Calculations on an AlRu4Ti5(1 1 0) slab (P4/mmm, No. 123) (4.3 Å film) with PBEsol yield an electronic DOS in a window of about ±0.2 eV centered on the Fermi energy of 0.817 states/eV per atom.

Calculations on an AuCuGe2Sr(1 0 0) slab (I-4m2, No. 119) (8.7 Å film) with HSE06 (remark: doubtful) yield an electronic DOS in a window of about ±0.2 eV centered on the Fermi energy of 0.315 states/eV per atom.

Calculations on an Au3Ga2Pd3(10-10) slab (P-62m, No. 189) (12.2 Å film) with r²SCAN yield an electronic DOS in a window of about ±0.2 eV centered on the Fermi energy of 0.394 states/eV per atom.

Calculations on a (110)-cut slab of Ag8ScZn2 (about 8 Å thick (on the ordered crystal's own axes), with Cu for the outermost Ag) with PBEsol yield an electronic DOS in a window of about ±0.2 eV centered on the Fermi energy of 0.454 states/eV per atom.

With BEEF-vdW, we obtain for an OSn2Ti6(1 1 1) slab (Fm-3m, No. 225) (9.5 Å film) an electronic DOS in a window of about ±0.2 eV centered on the Fermi energy of 1.462 states/eV per atom.

Calculations on a (010)-cut slab of RuSeSn (about 9 Å thick (on the ordered crystal's own axes), with Te for the outermost Se) with LDA yield an electronic DOS in a window of about ±0.2 eV centered on the Fermi energy of 0.680 states/eV per atom.

With rMGGAC, we obtain for a Mo4V(0 0 1) slab (C2/m, No. 12) (10.7 Å film) an electronic DOS in a window of about ±0.2 eV centered on the Fermi energy of 0.720 states/eV per atom.

Calculations on a PtSeTe(0 1 0) slab (P21/m, No. 11) (7.8 Å film) with r²SCAN (remark: doubtful) yield an electronic DOS in a window of about ±0.2 eV centered on the Fermi energy of 0.552 states/eV per atom.

With WC, we obtain for a Mo3Ti2(1 0 0) slab (C2/m, No. 12) (6.3 Å film) an electronic DOS in a window of about ±0.2 eV centered on the Fermi energy of 1.298 states/eV per atom.

Calculations on an atomically thin sheet of HfNb2Se6 (C2/m, No. 12) (1 layer) with r2SCAN+D3(BJ) yield an electronic DOS in a window of about ±0.2 eV centered on the Fermi energy of 0.558 states/eV per atom.

With optPBE-vdW, we obtain for the (110) surface of W5As4 (I4/m) (6.8 Å film) an electronic DOS in a window of about ±0.2 eV centered on the Fermi energy of 0.711 states/eV per atom.

Calculations on a Ba2Pt(11-20) slab (R-3m, No. 166) (9.0 Å film) with r²SCAN yield an electronic DOS in a window of about ±0.2 eV centered on the Fermi energy of 0.587 states/eV per atom.